First-principles data

Crystal; Space group; Functional; Result
LaSbSe; P4/nmm, no. 129; r2SCAN+rVV10; σ_abs/V for a small spherical nanoparticle in water at λ = 700–1350 nm 7.1 μm²/μm³
Al5Cu2Ce; Immm, no. 71; r²SCAN; "σ_abs/V for a small spherical nanoparticle in water at λ = 400–700 nm 9.9 μm²/μm³; σ_abs/V for a small spherical nanoparticle in water at λ = 700–1350 nm 4.1 μm²/μm³"